Simulation summary

With HSE06@PBE, we obtain for a two-dimensional (2D) nanosheet of 1T-SnS$_{2}$ (3-layer-thick film) a calculated smallest direct gap of 2.524 eV. In the lab, bulk SnS2 (CdI2 type (C6), P-3m1) shows a smallest direct gap of 2.88 eV (direct transition, optical absorption).

Calculations on a (110) slab of LiI (about 10 Å thick, with copper in place of the outermost lithium) with PBEsol yield a calculated smallest direct gap of 1.567 eV.

With HSE06, we obtain for a two-dimensional (2D) nanosheet of SnZrS$_{2}$Se$_{2}$ (Pm) (number of layers: 1) a calculated smallest direct gap of 1.138 eV.

With PBE0@PBE, we obtain for a (11-20)-oriented surface of ordered Mg$_{0.5}$Cd$_{0.5}$S (P3m1) (6.1 Å thick film) a calculated smallest direct gap of 4.288 eV.